Computed values

Task: estimate the PBEsol result for tetragonal CdTl (space group P4/mmm, #123).
Answer: density 10.45 g/cm^3, average nearest-neighbor distance 3.270 Å, length of lattice vector a 3.331 Å, unit-cell parameter c 4.535 Å and avg. NN distance at the Tl site (12 neighbors) 3.290 Å

Task: estimate the PBEsol result for rhombohedral HNPb$_{2}$ (space group R-3m, #166).
Answer: density 10.61 g/cm^3, average nearest-neighbor distance 2.541 Å, length of lattice vector a 3.606 Å, unit-cell parameter c 17.90 Å and avg. NN distance at the Pb site (6 neighbors) 2.562 Å

Q: What does PBEsol give for rock-salt SY (space group Fm-3m, #225) ((001) in-plane biaxial strain of -1.6%)?
A: The density is 5.087 g/cm^3, the average nearest-neighbor distance is 2.686 Å, the shortest bond length from S to its first coordination sphere is 2.686 Å, the first-shell S bond distance (max.) is 2.737 Å and the ε$_{zz}$ (z normal to the (001) plane) is 0.294 %.
Measurements on unstrained SY (cubic, Fm-3m) find a density of 4.95 g/cm³ (theoretical density).

Q: What does PBEsol give for rock-salt ClLi?
A: The density is 2.169 g/cm^3, the average nearest-neighbor distance is 2.532 Å, the length of lattice vector a is 5.064 Å and the avg. NN distance at the Li site (6 neighbors) is 2.532 Å.
As measured, it has a density of 2.07 g/cm³ (rock-salt) and a = 5.14 Å (298 K).